Calculated properties

- indium gallium oxide (amorphous, 3 In per 1 Ga), random O atom, defect-free: r2SCAN with a full core hole (remark: such values missed their lab check; a learned potential made the glass) highest of 64 site-resolved oxygen K-edge absorption centroids (taken from 528 to 548 eV, spectra broadened by 1 eV and calibrated to the experimental ZnO peak) 538.89 eV, O K-edge NEXAFS centroid variability between sites (1 SD, n = 64) 0.25 eV, O K-edge XAS centroid (528–548 eV, 1 eV broadening, calibrated to the measured ZnO peak), averaged over the 12 sites bonded to 2 In and 1 Ga 538.42 eV, O K-edge XAS centroid (528–548 eV, 1 eV broadening, calibrated to the measured ZnO peak), averaged over the 6 sites bonded to 2 In and 2 Ga 538.49 eV, E<sub>centroid</sub> (O K-edge XAS, 528–548 eV, 1 eV broadening, calibrated to expt. ZnO peak, avg. of the 11 sites bonded to 3 In) 538.22 eV, O K-edge XAS centroid (528–548 eV, 1 eV broadening, calibrated to the measured ZnO peak), averaged over the 16 sites bonded to 3 In and 1 Ga 538.38 eV
- indium gallium oxide (amorphous, 1 In per 1 Ga), hydroxyl's O at interstitial H (charge +1): LAK with a full core hole on r2SCAN geometries (remark: such values missed their lab check; a learned potential made the glass; some sites include a lasting rearrangement of the glass) E<sub>centroid</sub> (O K-edge XAS, 528–548 eV, 1 eV broadening, calibrated to expt. ZnO peak, avg. of the 5 sites bonded to 2 In) 539.24 eV, O K-edge XAS centroid (528–548 eV, 1 eV broadening, calibrated to the measured ZnO peak), averaged over the 9 sites bonded to 2 In and 1 Ga 539.60 eV, E<sub>centroid</sub> (O K-edge XAS, 528–548 eV, 1 eV broadening, calibrated to expt. ZnO peak, avg. of the 5 sites bonded to 3 In) 539.19 eV, O K-edge XAS centroid (528–548 eV, 1 eV broadening, calibrated to the measured ZnO peak), averaged over the 9 sites bonded to 1 In and 1 Ga 539.70 eV, E<sub>onset</sub>(defect) − E<sub>onset</sub>(defect-free) for the O K edge of the same atom, averaged over 32 sites 1.95 eV, defect-induced shift of the O K-edge XAS onset for the same atom (lowest of 32 sites) 0.84 eV
- amorphous multicomponent oxide with In, Ga and Zn cations in a mole ratio of 2:1:1, hydroxyl's O at interstitial H (charge +1): r2SCAN with a full core hole (remark: such values missed their lab check; a learned potential made the glass; some sites aren't minima in HSE06; some sites include a lasting rearrangement of the glass) O K-edge XAS centroid (528–548 eV, 1 eV broadening, calibrated to the measured ZnO peak), averaged over the 7 sites bonded to 2 In and 1 Zn 539.24 eV, E<sub>centroid</sub> (O K-edge XAS, 528–548 eV, 1 eV broadening, calibrated to expt. ZnO peak, avg. of the 8 sites bonded to 3 In) 539.19 eV, mean O K-edge centroid energy for O bonded to 1 In, 1 Ga and 1 Zn (4 sites, 528–548 eV window, 1 eV broadening, calibrated against the experimental ZnO peak) 539.62 eV, O K-edge XAS centroid (528–548 eV, 1 eV broadening, calibrated to the measured ZnO peak), averaged over the 3 sites bonded to 1 In and 2 Zn 539.35 eV, E<sub>onset</sub>(defect) − E<sub>onset</sub>(defect-free) for the O K edge of the same atom, averaged over 33 sites 1.87 eV, defect-induced shift of the O K-edge XAS onset for the same atom (lowest of 33 sites) 1.00 eV
- gallium zinc oxide (amorphous, 5 Ga per 1 Zn), hydroxyl's O at interstitial H (charge +1): LAK with a full core hole on r2SCAN geometries (remark: such values missed their lab check; a learned potential made the glass; some sites include a lasting rearrangement of the glass) O K-edge XAS centroid (528–548 eV, 1 eV broadening, calibrated to the measured ZnO peak), averaged over the 3 sites bonded to 2 Ga and 1 Zn 539.36 eV, O K-edge XAS centroid (528–548 eV, 1 eV broadening, calibrated to the measured ZnO peak), averaged over the 4 sites bonded to 1 Ga and 1 Zn 539.42 eV, E<sub>onset</sub>(defect) − E<sub>onset</sub>(defect-free) for the O K edge of the same atom, averaged over 33 sites 1.87 eV, defect-induced shift of the O K-edge XAS onset for the same atom (lowest of 33 sites) 0.89 eV, shift of the O K-edge absorption threshold with respect to the same atom in the absence of the defect, maximum across 33 sites 3.09 eV, variability (1 SD) of the O K-edge absorption threshold shift across 33 sites 0.50 eV
- amorphous InGaZnO4 of low density (4.75 g/cm³), hydroxyl's O at interstitial H (charge +1): r2SCAN with a full core hole (remark: such values missed their lab check; a learned potential made the glass; some sites aren't minima in HSE06; some sites include a lasting rearrangement of the glass) O K-edge XAS centroid (528–548 eV, 1 eV broadening, calibrated to the measured ZnO peak), averaged over the 3 sites bonded to 2 In and 1 Ga 539.55 eV, E<sub>centroid</sub> (O K-edge XAS, 528–548 eV, 1 eV broadening, calibrated to expt. ZnO peak, avg. of the 3 sites bonded to 3 In) 539.13 eV, O K-edge XAS centroid (528–548 eV, 1 eV broadening, calibrated to the measured ZnO peak), averaged over the 3 sites bonded to 1 In and 1 Ga 539.35 eV, mean O K-edge centroid energy for O bonded to 1 In, 1 Ga and 1 Zn (4 sites, 528–548 eV window, 1 eV broadening, calibrated against the experimental ZnO peak) 539.18 eV, O K-edge XAS centroid (528–548 eV, 1 eV broadening, calibrated to the measured ZnO peak), averaged over the 7 sites bonded to 1 In and 2 Zn 539.27 eV
- indium zinc oxide (amorphous, 1 In per 3 Zn), random O atom, defect-free: r2SCAN with half a core hole (remark: such values missed their lab check; a learned potential made the glass) O K-edge XAS centroid (528–548 eV, 1 eV broadening, calibrated to the measured ZnO peak), averaged over the 13 sites bonded to 2 In and 2 Zn 538.50 eV, O K-edge XAS centroid (528–548 eV, 1 eV broadening, calibrated to the measured ZnO peak), averaged over the 4 sites bonded to 3 In and 1 Zn 538.45 eV, O K-edge XAS centroid (528–548 eV, 1 eV broadening, calibrated to the measured ZnO peak), averaged over the 22 sites bonded to 1 In and 3 Zn 538.75 eV, E<sub>centroid</sub> (O K-edge XAS, 528–548 eV, 1 eV broadening, calibrated to expt. ZnO peak, avg. of the 9 sites bonded to 4 Zn) 538.89 eV
- amorphous multicomponent oxide with In, Ga and Zn cations in a mole ratio of 2:2:1, random O atom, defect-free: LAK with a full core hole on r2SCAN geometries (remark: such values missed their lab check; a learned potential made the glass) O K-edge XAS centroid (528–548 eV, 1 eV broadening, calibrated to the measured ZnO peak), averaged over the 4 sites bonded to 3 In and 1 Ga 538.33 eV, O K-edge XAS centroid (528–548 eV, 1 eV broadening, calibrated to the measured ZnO peak), averaged over the 6 sites bonded to 3 In and 1 Zn 538.34 eV, O K-edge XAS centroid (528–548 eV, 1 eV broadening, calibrated to the measured ZnO peak), averaged over the 13 sites bonded to 1 In and 2 Ga 538.60 eV, mean O K-edge centroid energy for O bonded to 1 In, 2 Ga and 1 Zn (3 sites, 528–548 eV window, 1 eV broadening, calibrated against the experimental ZnO peak) 538.72 eV, mean O K-edge centroid energy for O bonded to 1 In, 1 Ga and 1 Zn (8 sites, 528–548 eV window, 1 eV broadening, calibrated against the experimental ZnO peak) 538.46 eV, mean O K-edge centroid energy for O bonded to 1 In, 1 Ga and 2 Zn (3 sites, 528–548 eV window, 1 eV broadening, calibrated against the experimental ZnO peak) 538.28 eV